Relaxed structures from a DFT study of a Si vacancy near the interface of Al2O3 on Si(001)

They can include metastable forms and reference structures, such as a clean host or a free molecule. Learned potentials proposed many of the starting structures, and made any amorphous part.

A periodic cell (Al54H4O93Si103), relaxed in r2SCAN:
254
Lattice="10.8885 0 0 0 10.8885 0 0.0498 0.3116 31.9149" pbc="T T T"
O 10.013 1.855 0.009
O 1.554 4.296 0.063
O 4.195 7.197 0.14
Si 0.35 5.35 0.516
Si 5.159 5.923 0.546
Si 10.771 0.563 0.66
Si 2.658 3.238 0.738
Si 3.245 8.403 0.699
Si 7.791 8.884 0.807
Si 6.528 10.853 1.617
Si 1.52 7.072 1.799
Si 6.861 6.992 1.852
Si 9.654 9.751 1.891
Si 1.548 1.556 1.976
Si 4.178 4.386 2.051
Si 9.887 4.399 2.184
Si 4.446 9.803 2.16
Si 5.629 2.85 3.105
Si 8.225 5.631 3.243
Si 0.14 8.358 3.188
Si 8.206 0.061 3.294
Si 2.911 0.225 3.349
Si 2.734 5.697 3.321
Si 0.11 2.802 3.389
Si 5.569 8.22 3.445
Si 4.25 1.647 4.632
Si 6.839 4.244 4.574
Si 9.643 7.015 4.592
Si 1.46 9.723 4.602
Si 9.486 1.534 4.653
Si 1.439 4.291 4.694
Si 4.105 6.962 4.736
Si 6.919 9.622 4.752
Si 0.036 0.161 5.947
Si 5.528 0.195 5.999
Si 2.817 2.902 6.015
Si 8.191 2.942 6.002
Si 0.053 5.639 6.008
Si 5.519 5.593 6.003
Si 2.771 8.376 6.029
Si 8.292 8.295 6.064
Si 1.399 1.534 7.326
Si 6.881 1.54 7.378
Si 4.163 4.259 7.374
Si 9.578 4.273 7.362
Si 1.428 6.993 7.378
Si 6.871 6.952 7.378
Si 4.149 9.726 7.363
Si 9.637 9.7 7.375
Si 2.755 0.172 8.705
Si 8.259 0.172 8.719
Si 0.047 2.889 8.707
Si 5.502 2.898 8.726
Si 2.802 5.619 8.718
Si 8.226 5.609 8.742
Si 0.08 8.35 8.74
Si 5.509 8.346 8.713
Si 4.124 1.532 10.046
Si 9.594 1.531 10.112
Si 6.869 4.245 10.092
Si 1.419 4.254 10.051
Si 4.161 6.971 10.09
Si 9.583 7.006 10.072
Si 1.421 9.701 10.111
Si 6.887 9.698 10.066
Si 5.527 0.201 11.379
Si 2.757 2.868 11.402
Si 0.058 5.635 11.387
Si 2.781 8.317 11.441
Si 0.049 0.158 11.491
Si 8.192 2.873 11.464
Si 5.554 5.63 11.458
Si 8.226 8.341 11.459
Si 4.176 4.195 12.705
Si 9.553 4.312 12.725
Si 4.198 9.708 12.693
Si 1.419 1.536 12.825
Si 1.395 6.953 12.796
Si 6.838 1.501 12.853
Si 6.917 6.983 12.871
Si 9.537 9.7 12.867
Si 2.834 5.535 14.017
Si 10.853 2.956 14.068
Si 5.539 8.436 14.116
Si 2.863 11.006 14.08
Si 5.456 2.878 14.181
Si 8.281 5.586 14.244
Si 10.887 8.29 14.182
Si 8.158 0.16 14.287
Si 4.155 6.989 15.269
Si 1.454 4.205 15.369
Si 1.442 9.687 15.387
Si 9.503 1.674 15.528
Si 6.831 4.21 15.55
Si 4.106 1.488 15.573
Si 9.604 6.956 15.697
Si 6.777 9.693 15.729
Si 0.462 0.62 16.422
Si 2.16 2.297 16.577
Si 2.675 8.146 16.63
Si 5.688 5.919 16.654
Si 0.521 5.812 16.759
Si 7.958 2.738 17.048
Si 7.979 8.109 17.04
Si 5.597 0.437 17.096
O 1.577 7.021 17.177
O 6.854 6.916 17.3
O 6.97 1.391 17.512
H 4.885 5.379 17.767
O 3.607 8.726 17.803
H 0.146 0.345 17.854
O 2.178 2.362 18.241
O 0.424 5.032 18.197
O 8.528 8.759 18.408
O 8.295 3.357 18.476
O 5.196 0.373 18.73
Al 1.613 0.846 19.281
Al 1.055 3.623 19.254
O 1.503 10.022 19.267
Al 7.027 0.89 19.407
Al 3.745 8.264 19.459
O 8.788 0.616 19.605
O 2.498 4.673 19.58
O 5.448 7.622 19.597
O 0.353 2.042 19.721
Al 1.163 6.053 19.73
O 5.431 4.705 19.809
O 7.929 5.624 19.849
Al 8.656 9.648 19.941
Al 6.269 6.162 20.029
O 2.258 7.469 19.991
Al 7.629 3.784 20.141
O 10.693 7.216 20.075
O 6.583 2.299 20.306
Al 0.868 8.777 20.346
O 6.91 10.172 20.313
Al 4.448 11.084 20.416
O 2.904 1.037 20.492
Al 3.912 4.432 20.548
Al 9.826 1.597 20.65
O 0.271 4.691 20.56
Al 9.12 6.654 20.689
O 4.293 9.391 20.71
O 10.189 9.643 20.806
Al 6.041 8.715 20.973
O 8.082 8.123 21.083
O 9.067 3.14 21.154
O 4.147 3.035 21.585
O 6.118 6.618 21.786
O 5.231 0.724 21.924
Al 2.842 1.907 22.034
O 6.929 4.056 22.048
O 3.415 5.496 21.982
O 10.563 0.933 22.103
Al 5.853 2.493 22.052
Al 10.406 4.475 22.116
O 1.394 9.178 22.1
O 9.065 5.713 22.22
O 1.54 3.121 22.327
Al 10.672 10.009 22.525
Al 4.659 6.458 22.744
O 6.239 9.132 22.744
O 7.365 1.67 22.899
Al 2.165 4.656 22.941
Al 8.206 8.445 22.895
Al 6.684 10.928 22.931
Al 8.328 3.115 22.972
O 0.714 5.615 23.026
Al 7.221 5.574 23.096
O 9.993 8.275 23.16
O 2.166 0.917 23.296
O 3.984 7.947 23.266
O 8.384 10.214 23.265
Al 0.469 1.908 23.437
O 10.08 3.227 23.415
Al 2.417 8.733 23.419
O 5.233 2.7 23.926
Al 10.892 6.974 23.946
O 5.481 5.547 23.976
O 7.663 7.146 23.976
O 7.938 4.337 24.306
Al 4.965 9.166 24.279
O 10.881 10.659 24.265
O 2.958 4.115 24.397
O 5.715 10.812 24.5
O 1.455 7.805 24.589
Al 4.719 4.181 24.674
O 3.173 9.761 24.694
Al 9.213 10.496 24.83
Al 2.004 0.388 25.036
Al 4.964 1.386 25.038
O 0.966 2.063 25.234
O 10.23 6.147 25.352
Al 8.861 5.037 25.591
O 5.703 8.248 25.637
O 3.348 1.541 25.674
Al 7.403 7.667 25.663
O 8.518 9.107 25.74
Al 2.257 3.134 25.818
O 8.699 0.852 25.943
Al 1.943 8.395 26.227
O 4.452 4.32 26.449
O 5.814 1.991 26.481
O 1.811 4.896 26.514
O 7.726 6.075 26.467
O 1.395 10.166 26.466
O 3.43 7.387 26.744
O 9.882 4.202 26.793
Al 7.385 1.383 26.907
Al 0.253 5.693 26.911
Al 3.347 5.655 27.048
O 0.747 7.47 27.219
Al 5.133 8.031 27.373
Al 8.226 9.627 27.435
Al 4.678 2.842 27.605
O 2.657 2.884 27.705
O 7.231 8.216 27.719
Al 0.394 10.798 27.796
Al 9.674 2.892 27.919
O 7.046 10.876 27.926
O 7.941 2.628 27.986
O 9.912 9.659 28.043
Al 7.576 6.515 28.211
O 4.632 9.403 28.244
O 10.629 1.474 28.336
O 5.619 6.496 28.263
O 9.38 6.842 28.645
Al 10.637 8.052 28.575
O 4.364 1.334 28.666
O 0.474 5.176 28.695
O 3.289 5.243 28.835
Al 5.438 10.77 28.807
Al 2.632 1.527 28.909
O 5.567 3.739 28.878
Al 1.876 4.164 28.886
O 1.806 10.886 28.935
Al 7.264 3.491 29.398
O 7.879 5.133 29.357
Al 4.98 5.338 29.413
O 9.774 3.45 29.621
Al 9.761 5.315 29.653
O 1.622 2.681 29.906
O 0.636 8.518 29.932
Al 10.804 2.106 30.273
Al 1.449 9.913 30.405
O 5.943 10.975 30.473
O 7.153 2.482 30.822
O 5.469 5.501 31.047
O 0.433 0.355 31.052
O 10.295 5.903 31.205
H 7.972 9.025 31.244
Si 6.574 1.157 31.434
O 2.782 9.678 31.442
H 3.499 2.922 31.549

A periodic cell (Al54H4O93Si103, charge +1, net moment 1 μB), relaxed in r2SCAN:
254
Lattice="10.8885 0 0 0 10.8885 0 0.0498 0.3116 31.9149" pbc="T T T"
O 4.085 7.385 0.082
Si 7.972 9.117 0.373
Si 0.345 5.292 0.498
Si 5.132 6.165 0.479
Si 2.686 3.297 0.678
Si 3.137 8.56 0.746
Si 10.552 0.973 0.927
O 9.669 2.414 0.878
Si 6.929 7.227 1.633
Si 9.884 3.881 1.816
Si 1.446 7.103 1.783
Si 6.16 0.907 1.874
Si 9.537 9.931 1.879
Si 1.583 1.677 2.029
Si 4.158 4.526 1.955
Si 4.477 9.967 2.147
Si 8.252 5.516 2.887
Si 5.407 2.866 3.111
Si 0.026 8.421 3.126
Si 8.038 0.2 3.261
Si 2.709 5.758 3.303
Si 5.63 8.327 3.331
Si 2.832 0.199 3.352
Si 0.187 2.885 3.508
Si 6.875 4.24 4.401
Si 9.563 6.936 4.412
Si 9.5 1.533 4.616
Si 4.154 7.033 4.621
Si 1.384 9.707 4.578
Si 4.121 1.622 4.67
Si 1.471 4.363 4.737
Si 6.901 9.679 4.73
Si 10.892 0.158 5.942
Si 8.193 2.963 5.927
Si 5.519 5.581 5.869
Si 5.498 0.212 5.997
Si 0.019 5.703 5.958
Si 8.276 8.262 5.955
Si 2.78 8.391 5.964
Si 2.784 2.945 6.059
Si 1.367 1.535 7.314
Si 6.875 1.576 7.326
Si 4.189 4.289 7.333
Si 9.563 4.299 7.302
Si 6.856 6.937 7.284
Si 1.421 7.025 7.323
Si 4.12 9.737 7.339
Si 9.605 9.662 7.319
Si 2.738 0.184 8.696
Si 8.242 0.17 8.664
Si 0.019 2.906 8.678
Si 5.511 2.923 8.702
Si 2.796 5.639 8.672
Si 8.211 5.625 8.698
Si 5.498 8.332 8.658
Si 0.078 8.365 8.713
Si 4.125 1.548 10.011
Si 1.416 4.263 10.005
Si 9.58 7.01 10.03
Si 6.875 9.695 10.013
Si 9.575 1.529 10.069
Si 6.872 4.26 10.066
Si 4.151 6.98 10.054
Si 1.408 9.713 10.093
Si 5.522 0.201 11.349
Si 2.753 2.88 11.38
Si 8.189 2.877 11.443
Si 0.055 5.637 11.36
Si 5.543 5.638 11.44
Si 2.778 8.327 11.425
Si 8.224 8.35 11.428
Si 0.036 0.171 11.474
Si 4.173 4.199 12.688
Si 9.557 4.31 12.7
Si 4.197 9.716 12.674
Si 1.417 1.543 12.8
Si 6.831 1.503 12.824
Si 1.391 6.955 12.769
Si 6.917 6.988 12.841
Si 9.531 9.706 12.844
Si 2.828 5.54 14.015
Si 10.855 2.959 14.062
Si 5.543 8.443 14.109
Si 2.864 11.013 14.072
Si 5.453 2.879 14.176
Si 8.284 5.587 14.229
Si 10.888 8.291 14.169
Si 8.153 0.165 14.273
Si 4.166 6.985 15.256
Si 1.459 4.196 15.364
Si 1.447 9.684 15.371
Si 9.506 1.669 15.512
Si 6.841 4.208 15.535
Si 4.11 1.487 15.572
Si 9.613 6.95 15.681
Si 6.785 9.696 15.716
Si 0.457 0.605 16.425
Si 2.155 2.285 16.584
Si 2.685 8.142 16.633
Si 5.699 5.92 16.655
Si 0.53 5.801 16.77
Si 7.996 8.112 17.042
Si 5.607 0.435 17.105
Si 7.966 2.732 17.05
O 1.585 7.016 17.155
O 6.865 6.925 17.277
O 6.982 1.385 17.51
H 4.906 5.378 17.774
O 3.615 8.713 17.807
H 0.135 0.329 17.854
O 2.161 2.349 18.244
O 0.441 5.026 18.206
O 8.549 8.756 18.407
O 8.311 3.352 18.473
O 5.21 0.36 18.731
Al 1.631 0.831 19.309
Al 1.055 3.607 19.282
O 1.507 10.009 19.283
Al 7.051 0.874 19.417
Al 3.763 8.246 19.467
O 8.811 0.602 19.619
O 2.499 4.652 19.606
O 5.467 7.605 19.598
O 0.378 2.019 19.777
O 5.422 4.694 19.811
Al 1.176 6.041 19.754
O 7.934 5.608 19.852
Al 6.272 6.139 20.047
O 2.272 7.455 19.995
Al 8.677 9.633 19.957
O 10.705 7.208 20.086
Al 7.652 3.764 20.153
O 6.597 2.283 20.308
O 6.926 10.155 20.308
Al 0.88 8.766 20.373
Al 4.476 11.068 20.43
O 2.934 1.026 20.498
Al 3.917 4.415 20.572
O 0.269 4.684 20.573
Al 9.842 1.564 20.694
Al 9.128 6.64 20.691
O 4.313 9.374 20.715
O 10.206 9.643 20.838
Al 6.061 8.698 20.98
O 8.099 8.112 21.089
O 9.079 3.114 21.162
O 4.17 3.017 21.602
O 6.13 6.602 21.797
O 5.256 0.704 21.94
Al 2.866 1.89 22.046
O 3.43 5.479 22.009
Al 5.873 2.473 22.065
O 6.944 4.038 22.05
Al 10.424 4.496 22.139
O 1.403 9.136 22.134
O 10.547 0.916 22.178
O 9.07 5.704 22.221
O 1.581 3.128 22.353
Al 10.684 9.983 22.573
O 6.266 9.114 22.75
Al 4.678 6.438 22.766
O 7.389 1.653 22.908
Al 8.216 8.422 22.91
Al 8.352 3.1 22.973
Al 2.19 4.658 22.989
Al 6.713 10.909 22.956
O 0.736 5.623 23.053
Al 7.235 5.551 23.102
O 10.003 8.246 23.182
O 2.14 0.9 23.279
O 3.998 7.922 23.29
O 8.412 10.187 23.299
Al 0.503 1.944 23.436
O 10.106 3.246 23.419
Al 2.43 8.702 23.458
O 5.246 2.678 23.942
O 5.502 5.52 23.99
Al 10.921 6.978 23.988
O 7.675 7.116 23.986
O 7.965 4.324 24.304
Al 4.975 9.151 24.295
O 10.921 10.558 24.344
O 2.97 4.137 24.468
O 5.746 10.785 24.516
Al 4.753 4.157 24.709
O 1.474 7.796 24.663
O 3.193 9.768 24.675
Al 9.231 10.432 24.878
Al 1.992 0.342 25.018
Al 4.971 1.351 25.044
O 0.964 2.048 25.232
O 10.269 6.154 25.398
O 3.341 1.492 25.619
Al 8.885 5.04 25.582
Al 7.396 7.624 25.672
O 5.707 8.223 25.652
Al 2.294 3.06 25.829
O 8.508 9.047 25.773
O 8.677 0.767 25.997
Al 1.956 8.357 26.32
O 5.804 1.927 26.501
O 4.527 4.282 26.487
O 7.74 6.042 26.474
O 1.48 10.148 26.556
O 1.841 4.845 26.677
O 9.885 4.207 26.793
O 3.447 7.354 26.764
Al 7.355 1.297 26.956
Al 0.254 5.702 26.976
Al 3.446 5.629 27.077
O 0.754 7.476 27.355
Al 5.168 8 27.403
Al 8.191 9.581 27.462
O 2.742 2.802 27.669
Al 4.731 2.792 27.66
O 7.205 8.157 27.756
Al 0.38 10.767 27.787
Al 9.608 2.895 27.866
O 7.912 2.59 27.971
O 9.891 9.654 28.03
O 7.029 10.818 28.02
O 10.647 1.506 28.185
O 5.622 6.4 28.226
Al 7.565 6.43 28.229
O 4.616 9.344 28.283
O 4.39 1.255 28.693
Al 1.904 4.177 28.726
O 0.435 5.128 28.732
O 9.35 6.805 28.686
Al 10.575 8.066 28.683
O 3.336 5.201 28.844
Al 2.69 1.495 28.927
Al 5.424 10.677 28.943
O 5.588 3.638 29.004
O 1.611 11.004 29.136
O 7.886 4.996 29.375
Al 5.016 5.276 29.434
Al 7.298 3.288 29.513
O 9.771 3.345 29.652
Al 9.738 5.261 29.678
O 1.687 2.726 29.826
Al 0.056 2.072 29.935
O 0.372 8.72 30.096
Al 1.109 10.135 30.636
O 5.733 10.792 30.644
O 7.356 2.003 30.716
O 5.455 5.657 31.035
H 8.638 8.789 31.082
O 10.927 0.811 31.195
O 10.272 5.893 31.202
Si 6.804 0.701 31.543
H 3.517 2.901 31.537
O 2.435 9.908 31.674
O 1.648 4.641 31.872

A periodic cell (Al54H4O93Si103, charge -4), relaxed in r2SCAN:
254
Lattice="10.8885 0 0 0 10.8885 0 0.0498 0.3116 31.9149" pbc="T T T"
O 9.974 1.722 -0.003
O 1.414 4.258 0.01
O 4.135 7.159 0.103
Si 6.13 10.63 0.431
Si 0.117 5.205 0.577
Si 5.178 5.976 0.559
Si 10.784 0.477 0.676
Si 2.579 3.268 0.697
Si 3.117 8.309 0.687
Si 7.813 8.893 0.652
Si 7.071 1.929 1.123
Si 9.393 3.963 1.84
Si 1.374 7 1.751
Si 6.908 7.052 1.825
Si 4.407 9.793 1.942
Si 9.563 9.81 1.911
Si 1.514 1.591 1.964
Si 4.112 4.451 1.986
Si 5.67 2.964 2.938
Si 8.227 0.479 3.072
Si 8.341 5.649 3.128
Si 2.955 0.243 3.228
Si 0.102 8.401 3.162
Si 0.069 2.951 3.289
Si 2.734 5.787 3.3
Si 5.628 8.383 3.33
Si 4.318 1.666 4.493
Si 6.918 4.32 4.473
Si 9.632 7.048 4.548
Si 1.502 9.76 4.531
Si 6.997 9.867 4.539
Si 9.622 1.579 4.622
Si 1.44 4.336 4.618
Si 4.179 7.073 4.64
Si 0.128 0.212 5.923
Si 5.59 0.272 5.925
Si 2.882 2.97 5.893
Si 8.258 2.985 5.925
Si 5.558 5.65 5.905
Si 8.307 8.447 5.913
Si 0.088 5.702 5.965
Si 2.824 8.431 5.973
Si 1.498 1.593 7.273
Si 6.93 1.616 7.328
Si 4.205 4.315 7.298
Si 9.617 4.33 7.318
Si 1.471 7.05 7.333
Si 6.92 7.051 7.262
Si 4.203 9.796 7.306
Si 9.674 9.758 7.314
Si 2.823 0.235 8.677
Si 8.306 0.234 8.672
Si 0.112 2.943 8.651
Si 5.544 2.963 8.677
Si 2.844 5.666 8.668
Si 8.265 5.702 8.668
Si 0.115 8.408 8.693
Si 5.557 8.395 8.653
Si 4.182 1.59 10.031
Si 1.469 4.302 10.025
Si 6.911 4.323 10.037
Si 4.206 7.021 10.045
Si 9.624 7.065 10.041
Si 6.941 9.742 10.025
Si 9.65 1.587 10.071
Si 1.461 9.762 10.073
Si 5.586 0.244 11.343
Si 0.1 5.684 11.349
Si 2.795 2.911 11.381
Si 8.233 2.935 11.404
Si 5.595 5.686 11.421
Si 2.817 8.359 11.392
Si 8.271 8.39 11.429
Si 0.101 0.221 11.46
Si 4.217 4.245 12.683
Si 9.589 4.361 12.691
Si 4.249 9.741 12.652
Si 1.461 1.587 12.827
Si 6.886 1.554 12.822
Si 1.437 6.996 12.77
Si 6.965 7.022 12.85
Si 9.586 9.753 12.845
Si 2.917 0.156 14.018
Si 10.886 3.005 14.022
Si 2.86 5.573 13.978
Si 0.05 8.331 14.136
Si 5.578 8.464 14.071
Si 5.5 2.907 14.151
Si 8.321 5.627 14.204
Si 8.195 0.225 14.258
Si 4.201 7.012 15.243
Si 1.487 4.232 15.344
Si 1.523 9.705 15.337
Si 4.134 1.519 15.541
Si 9.54 1.73 15.514
Si 6.888 4.232 15.527
Si 9.645 6.998 15.662
Si 6.807 9.736 15.686
Si 0.523 0.641 16.34
Si 2.176 2.314 16.509
Si 5.746 5.949 16.613
Si 2.717 8.156 16.59
Si 0.559 5.851 16.715
Si 5.62 0.461 17.037
Si 7.986 2.748 17.029
Si 8.003 8.14 16.994
O 1.619 7.046 17.176
O 6.877 6.96 17.312
O 6.986 1.408 17.524
H 4.962 5.399 17.742
H 0.195 0.328 17.777
O 3.591 8.733 17.822
O 2.157 2.392 18.202
O 0.434 5.087 18.185
O 8.526 8.762 18.401
O 8.31 3.326 18.497
O 5.216 0.377 18.715
Al 1.575 0.843 19.189
Al 1.025 3.619 19.187
O 1.432 10.018 19.329
Al 7.006 0.873 19.377
Al 3.691 8.244 19.461
O 8.767 0.582 19.615
O 2.448 4.654 19.639
O 0.327 2.04 19.683
Al 1.113 6.032 19.737
O 5.385 7.567 19.672
O 5.361 4.661 19.856
O 7.885 5.567 19.896
Al 8.623 9.614 19.937
O 2.21 7.456 20.031
Al 7.638 3.728 20.144
Al 6.22 6.104 20.079
O 10.652 7.19 20.128
O 6.569 2.265 20.326
O 6.895 10.147 20.337
Al 4.413 0.212 20.37
Al 0.816 8.76 20.384
O 2.858 1.042 20.459
O 0.196 4.661 20.543
Al 9.828 1.562 20.628
Al 3.854 4.386 20.601
Al 9.092 6.586 20.73
O 4.253 9.406 20.681
O 10.116 9.583 20.859
Al 5.983 8.721 20.963
O 8.032 8.056 21.113
O 9.057 3.086 21.191
O 4.089 2.987 21.658
O 6.094 6.513 21.845
O 5.195 0.693 21.915
Al 2.741 1.858 22.032
O 3.376 5.444 22.047
O 10.576 0.887 22.064
Al 5.819 2.453 22.072
O 6.904 3.995 22.084
Al 10.416 4.366 22.134
O 1.327 9.16 22.158
O 9.059 5.642 22.267
O 1.464 3.085 22.363
Al 10.588 9.987 22.558
O 6.157 9.085 22.745
Al 4.63 6.4 22.793
O 7.335 1.61 22.919
Al 8.161 8.384 22.916
Al 6.62 10.881 22.915
Al 8.295 3.059 22.993
Al 2.143 4.583 23.006
O 0.688 5.544 23.07
Al 7.188 5.514 23.128
O 9.947 8.236 23.229
O 2.124 0.864 23.34
O 3.938 7.895 23.287
O 8.295 10.154 23.292
Al 2.377 8.69 23.445
Al 0.379 1.753 23.54
O 10.036 3.121 23.474
O 5.268 2.667 24.008
O 5.443 5.506 24.046
Al 10.843 6.9 23.978
O 7.612 7.098 24.006
O 7.905 4.278 24.333
Al 4.932 9.124 24.296
O 10.68 10.776 24.268
O 2.956 4.036 24.448
O 5.693 10.771 24.517
O 1.411 7.761 24.609
O 3.162 9.72 24.707
Al 4.71 4.132 24.754
Al 9.053 10.488 24.887
Al 2.103 0.38 25.103
Al 5.045 1.365 25.137
O 1.007 1.992 25.317
O 10.199 6.039 25.386
Al 8.814 4.954 25.638
O 3.407 1.495 25.734
Al 7.342 7.604 25.703
O 5.644 8.21 25.67
O 8.436 9.051 25.76
Al 2.275 3.094 25.904
O 8.543 0.718 26.152
Al 1.896 8.333 26.255
O 1.35 10.121 26.435
O 4.435 4.26 26.534
O 1.794 4.851 26.531
O 7.661 5.996 26.477
O 5.84 1.965 26.613
O 3.385 7.343 26.793
O 9.77 4.104 26.875
Al 0.22 5.616 26.958
Al 3.32 5.606 27.126
Al 7.324 1.31 27.229
O 0.695 7.408 27.208
Al 5.104 7.992 27.433
Al 8.153 9.593 27.467
O 7.188 8.131 27.722
O 2.674 2.841 27.782
Al 4.689 2.79 27.755
Al 0.339 10.77 27.787
O 9.865 9.606 28.01
Al 9.565 2.863 28.089
Al 7.534 6.415 28.233
O 6.98 10.759 28.158
O 5.566 6.412 28.263
O 10.554 1.426 28.378
O 7.863 2.496 28.379
O 4.619 9.328 28.363
Al 10.572 8.002 28.549
O 9.35 6.755 28.584
O 0.467 5.125 28.714
O 4.36 1.252 28.771
O 3.255 5.2 28.909
O 1.771 10.838 28.892
Al 2.629 1.458 28.969
Al 1.85 4.112 29.027
O 5.533 3.671 29.07
Al 5.385 10.655 29.111
O 7.865 5.063 29.404
Al 4.951 5.306 29.486
O 9.838 3.442 29.732
Al 9.738 5.286 29.696
Al 7.189 3.46 29.838
O 1.606 2.587 29.95
O 0.6 8.476 29.867
Al 10.796 2.015 30.317
Al 1.421 9.848 30.373
O 5.747 10.833 30.776
O 0.456 11.178 31.043
O 5.55 5.566 31.055
O 10.248 5.991 31.179
H 8.285 8.827 31.174
O 2.754 9.579 31.37
O 7.172 2.874 31.476
H 3.463 3.038 31.492
